Formula	Symmetry	System	Theory	Remark	Result
paramontroseite vanadium dioxide	-	biaxially strained by -2% in the (001) plane	PBEsol	-	D(E) averaged from about 0.4 eV below to about 0.4 eV above EF 0.482 states/eV per atom; near-EF spin polarization 80.56 %; maximum site-projected spin moment 0.826 μ_B; total energy per atom referenced to zero strain 5.658 meV/atom; mean in-plane normal stress in the tension-positive convention -4.550 GPa
tetragonal CoMo	P4/mmm	-	WC	-	D(E) averaged from about 0.4 eV below to about 0.4 eV above EF 0.813 states/eV per atom
CuGe2As3	Cc	on the lattice of CuSn2As3	r2SCAN	-	D(E) averaged from about 0.4 eV below to about 0.4 eV above EF 0.144 states/eV per atom
monoclinic AgZnAu10	C2/m	-	HSE06	-	D(E) averaged from about 0.4 eV below to about 0.4 eV above EF 0.236 states/eV per atom; alloy formation enthalpy from the Cmmm parent compounds Au5Ag and Au5Zn -1.687 meV/atom
monoclinic Bi2Sc6SbS3	C2/m	uniaxially strained by +1.6% along [010]	LDA	-	D(E) averaged from about 0.4 eV below to about 0.4 eV above EF 0.538 states/eV per atom; total energy per atom referenced to zero strain 1.260 meV/atom; stress along the uniaxial loading direction (positive for tension) 1.487 GPa
tetragonal ordered Ta0.5Nb0.5Rh2Al3	I4/mmm	-	r2SCAN-L	-	D(E) averaged from about 0.4 eV below to about 0.4 eV above EF 0.374 states/eV per atom; alloy formation enthalpy from the P4/mmm parent compounds NbRh2Al3 and TaRh2Al3 2.069 meV/atom
monoclinic Sn3VS5Se3	Pm	-	BEEF-vdW	doubtful: it relaxed to a cell whose proportions differ from the given one's by over 8%	D(E) averaged from about 0.4 eV below to about 0.4 eV above EF 0.272 states/eV per atom; near-EF spin polarization 57.12 %; maximum site-projected spin moment 1.069 μ_B
Sr2ZnCuO4	Amm2	-	BLYP	-	D(E) averaged from about 0.4 eV below to about 0.4 eV above EF 0.559 states/eV per atom; maximum site-projected spin moment 0.000 μ_B